With r2SCAN+rVV10, we obtain for the reaction Ge-Se + H2O → Ge-OH + H-Se of one molecule with one Ge-Se bond in amorphous GeSe2 (at one 2.36 Å bond picked as typical, with the attacked Ge bonded to 4 Se, and the leaving Se to 2 Ge at an angle of 95° to the bond, with the molecule beside it, before it reacts) (remark: a learned potential made the glass) a distance from the attacked Ge to the leaving Se of 2.36 Å, a distance from the attacked Ge to the molecule's O of 6.47 Å, a distance from the molecule's O to the transferred H of 0.97 Å and a distance from the leaving Se to the transferred H of 5.21 Å.